Computed values

| Crystal | Symmetry | Method | Remark | Highest zone-center phonon [cm⁻¹] |
|---|---|---|---|---|
| Ru2GeSi | P21 | PBEsol | without LO-TO splitting | 428 |
| tetragonal ScHf4Rh5 | P4/mmm | PBEsol | without LO-TO splitting | 250 |
| rhombohedral GaAlSe3 | R3c | SevenNet-0 (machine-learned potential) | without LO-TO splitting | 293 |
| tetragonal TiPtNiZn | I-4m2 | PBEsol | without LO-TO splitting | 280 |
| VFePtPd | I-4m2 | SevenNet-l3i5 (machine-learned potential) | without LO-TO splitting | 213 |
| rhombohedral Co2PdNi4 | R-3m | EAM (force field) | without LO-TO splitting | 308 |
| monoclinic InGa2As2Sb | Cm | PBEsol | without LO-TO splitting | 255 |
| orthorhombic ordered Cd0.8Hg0.2S0.2Se0.8 | Imm2 | PET-OMat-S (machine-learned potential) | without LO-TO splitting | 233 |
| cubic Pd6Ag2B | Fm-3m | PBEsol | without LO-TO splitting | 551 |
| Y2SiSe | R-3m | PET-OMat-S (machine-learned potential) | without LO-TO splitting | 299 |
| monoclinic PbSnSSe | Cm | PBEsol | without LO-TO splitting | 194 |
| triclinic RbSnTe2S | P-1 | PBEsol | without LO-TO splitting | 330 |
| hexagonal Mn2Te3 | P6_3/mcm | PBEsol | without LO-TO splitting | 209 |
| cubic TiPdZn2 | F-43m | PET-MAD-S 1.6 (machine-learned potential) | without LO-TO splitting | 242 |
| trigonal Cu2SnBi | P-3m1 | PBEsol | without LO-TO splitting | 225 |
| CoGa2Al6 | P-62m | PBEsol | without LO-TO splitting | 326 |
| Ti2Co2Pd | P4/mbm | EAM (force field) | without LO-TO splitting | 359 |
| monoclinic AlBiS2 | P2/c | PET-OMat-S (machine-learned potential) | without LO-TO splitting | 403 |
| orthorhombic CoPd2Ni5 | Immm | EAM (force field) | without LO-TO splitting | 301 |
| tetragonal VRh2Ga | P4/mmm | PBEsol | without LO-TO splitting | 298 |
| tetragonal CaV2Ga4 | I4/mmm | PBEsol | without LO-TO splitting | 277 |
| tetragonal Ti3Co2Al | P4/mmm | MACE-MPA-0 (machine-learned potential) | without LO-TO splitting | 318 |
| monoclinic ordered Rb0.2Na0.8I | C2/m | PET-OMAD-S (machine-learned potential) | without LO-TO splitting | 148 |
| monoclinic CaIrB | C2/m | PET-OMAD-S (machine-learned potential) | doubtful; without LO-TO splitting | 858 |
| trigonal MnFe4Co | P3m1 | PBEsol | without LO-TO splitting | 330 |
| orthorhombic Mo3Ag | Cmmm | PBEsol | without LO-TO splitting | 254 |
| tetragonal Zr4CrZn3 | P4/mmm | MACE-MPA-0 (machine-learned potential) | without LO-TO splitting | 187 |
| monoclinic Ti3Nb2C4 | C2/m | PET-OMat-S (machine-learned potential) | without LO-TO splitting | 683 |
| orthorhombic ordered W0.75Mo0.25N | Pmn2_1 | PET-OMat-S (machine-learned potential) | without LO-TO splitting | 583 |
| tetragonal Ti5CuAl4 | P4/mmm | r2SCAN | without LO-TO splitting | 322 |
| tetragonal Ti4TaRu5 | P4/mmm | PBEsol | without LO-TO splitting | 357 |
| tetragonal ZrCo2Ni4 | I4/mmm | PET-OMat-S (machine-learned potential) | without LO-TO splitting | 322 |